First-principles data

the aqueous cleavage of the Si-Cl bond of Si(OSiH3)3-Cl (a cluster model of SiO2 with leftover Cl) by water (helped by HF), 3 further explicit waters, etchant at 1 mol/L, associative path by ωB97M-V/C-PCM//B3LYP-D4 (remark: this method missed its lab check) → free energy of the pre-reaction complex with respect to the isolated reactants at 25 °C 43.1 kJ/mol, Gibbs free energy of the first transition state (Si-O bond formation) relative to the separated reactants at 25 °C 58.8 kJ/mol, ΔG(separated reactants → intermediate adduct) at 25 °C 55.2 kJ/mol, Gibbs free energy of the product complex relative to the separated reactants at 25 °C 7.2 kJ/mol
clean α-Al$_2$O$_3$(0001), Si atom (in C2H6FSi; bonded to F and 2 C, and to O of the surface) of reacted SiMe3F (split into C2H6FSi (on Al and O) and CH3 (on Al)), coverage 0.73 per nm² by r²SCAN on r²SCAN+rVV10 geometries (remark: other products may be lower) → ground-state QTAIM charge of Si 2.96 e, Si Bader charge (core-hole state, incl. hole charge) 2.37 e, ΔN$_{Bader}$ of the adsorbate (core-hole state minus ground state, overestimates charge transfer) 0.28
a-SiO$_2$ with an OH site density of 4.1 sites/nm², reaction Ru(PhEt)(Et-chd) → Ru(PhEt)* + Et-chd (Ru(PhEt)(Et-chd) = (1-ethyl-1,4-cyclohexadiene)(ethylbenzene)ruthenium) at a full inhibitor layer of acetic acid (bound by AcOH + OH* → C2H3O2* + H2O; 3.4 per nm²), less one molecule per cell,, 1.45 nm² cell by rev-vdW-DF2//r²SCAN+rVV10 (remark: not checked against measurements; crowded by its periodic images; from a constrained structure, not a true saddle; one patch of a glass that a learned potential made; the constraint may raise the top; the slab has a lower form; the true top may be higher) → transition-state energy relative to the adsorbed state 2.74 eV
bare ($\bar{1}$11)-oriented monoclinic ZrO$_2$ surface, ordered monolayer of the thiol C8H18S (R-SH → RS* + H*, R = octyl, H* on a surface anion), 4.51 molecules per nm², 2 per cell by optB88-vdW on rev-vdW-DF2 geometries (remark: not checked against measurements; protons moved, so the layer isn't quite the equation's product) → reaction energy per molecule relative to the uncoated surface and gas-phase molecules (negative = favorable) -2.00 eV